Simulation summary

| Formula | Space group | System | Method | Remark | Formation energy [eV] |
|---|---|---|---|---|---|
| BaMg$_{2}$MnSe$_{4}$ | #11 | neutral Se vacancy defect (next to 4 Mg), vs. pure elements, 32 atoms/cell | r2SCAN | doubtful: it includes the strain energy of another functional's geometry | 4.65 |
| Ag$_{2}$CdGeTe$_{4}$ | #82 | neutral Cd on the Ge site, vs. pure elements, 32 atoms/cell | r2SCAN | - | 0.09 |
| Mn$_{3}$Ir$_{4}$Ga | #47 | neutral Ir vacancy defect (next to 4 Ga, 4 Ir and 4 Mn), vs. pure elements, 32 atoms/cell | PBEsol | doubtful | 1.75 |
| Hf$_{2}$Zr$_{2}$S$_{5}$Se$_{3}$ | #6 | neutral S on the Se site (site 3 of 3), vs. pure elements, 24 atoms/cell | SevenNet-0+D3(BJ) (machine-learned potential) | - | -0.48 |
| Y8BiTe4Se3 | R-3m | neutral Te-on-Se antisite, 32-atom cell, from the pure elements | PET-MAD-S 1.6 (machine-learned potential) | - | 1.02 |
| La$_{3}$ScO | #221 | neutral H interstitial, vs. pure elements, 35 atoms/cell | LDA | doubtful: it includes the strain energy of another functional's geometry | -0.90 |
| Cs2ZrBr5I | I4mm | neutral Li interstitial, 36-atom cell, from the pure elements | PBEsol | - | -0.71 |
| Ti$_{3}$TaAl$_{4}$ | #12 | neutral H interstitial, vs. pure elements, 32 atoms/cell | MACE-MPA-0 (machine-learned potential) | - | 0.01 |
| VMo$_{2}$TaS$_{8}$ | #187 | neutral S vacancy defect (site 4 of 4), vs. pure elements, 36 atoms/cell | HSE06+D3(BJ) | doubtful: it includes the strain energy of another functional's geometry | 1.78 |
| CrTi$_{2}$NbN$_{4}$ | #160 | neutral N vacancy defect (next to 6 Ti), vs. pure elements, 32 atoms/cell | r2SCAN | - | 2.92 |
| ScAlN$_{2}$ | #10 | neutral Sc vacancy defect (site 2 of 3), vs. pure elements, 32 atoms/cell | PET-OMat-S (machine-learned potential) | - | 8.84 |
| MgCd$_{2}$ZnSe$_{4}$ | #111 | neutral Mg on the Zn site, vs. pure elements, 32 atoms/cell | HSE06 | - | -1.14 |